Calculations on a Zr<sub>2</sub>Ti<sub>3</sub>Ge<sub>4</sub>(010) slab (P2<sub>1</sub>/c) (3.4 Å film) with DFT-LDA yield a density of states within about 0.2 eV of the Fermi energy of 1.267 states/eV per atom. Calculations on Ru2GeSi (P21) with DFT (PBEsol) yield an arithmetic mean of the Voigt and Reuss shear moduli of 99.29 GPa, a Young's modulus E in the Hill approximation of 257.8 GPa, a Hill-averaged Poisson ratio of 0.298, a polycrystalline longitudinal elastic wave velocity v<sub>l</sub> of 6.088 km/s, a speed of sound (shear waves, polycrystal) of 3.265 km/s and a Θ<sub>D</sub> (elastic) of 455.9 K. Calculations on substitutional Si on the Ga site (SiGa) (site 3 of 3) in ordered In<sub>0.625</sub>Ga<sub>0.375</sub>Sb (P1) (1 in 6) with r2SCAN meta-GGA (remark: doubtful) yield a substitution energy E<sub>sub</sub> of 1.39 eV. Calculations on ZrNi<sub>4</sub>P<sub>2</sub> (P4<sub>2</sub>/mnm) with r2SCAN meta-GGA yield an E<sub>form</sub> of -0.85 eV atom⁻¹.